amorphous HfO2 with 6.7 OH/nm², reaction O-AlMe2* + H2O → O-AlMe(OH)* + CH4 (co-reactant's ligand exchange; following O-H* + AlMe3 → O-AlMe2* + CH4; the grafted Al is bonded to one O and one OH of the surface), lateral cell area of 1.19 nm²
functional: ωB97M-V//r2SCAN+rVV10
remark: not checked against measurements; one patch of a glass that a learned potential made; other bonds change too
net reaction energy including product desorption, from separated reactants to separated products: -0.80 eV
reaction energy to the adsorbed product state, referenced to the separated reactants, before desorption: -1.01 eV
E_des of the gaseous product: 0.21 eV

reaction Ru(acac)2(CO)2* + O* → Ru(acac)(CO)2* + CH3C(O)2CHC(CH3)O* on Ru(10-15), acac: acetylacetonate
functional: harmonic transition-state theory on RPBE//rev-vdW-DF2
remark: the barrier may be far too high, as the path may not begin at the reactant's lowest pose; DFT didn't follow the whole path
log10(kf/s⁻¹) at 200 °C, per site at unit coverages: -11.4
log10(kf/s⁻¹) at 300 °C, per site at unit coverages: -7.1
log10(kf/s⁻¹) at 400 °C, per site at unit coverages: -4.1

α-quartz silicon(IV) oxide (P3221, #154), V_O–H_i, total spin moment of 0 μB in the +3 charge state and 1 μB in the +2 charge state
functional: r2SCAN
remark: one charge is never the lowest (negative U); the pair isn't bound at some charges; an unsure charge correction
mass-weighted displacement ΔQ between charge states +3 and +2: 5.00 amu^½ Å
maximum displacement of any atom between the q = +3 and q = +2 geometries: 0.58 Å

rock-salt CaO supercell with 8 of its 16 Ca atoms replaced by Zn, 1 SQS cell, stress = 0
functional: r2SCAN+rVV10
remark: not checked against measurements
total energy referenced to 0.5 NaCl-type CaO plus 0.5 wurtzite-type ZnO: 189.1 meV per formula unit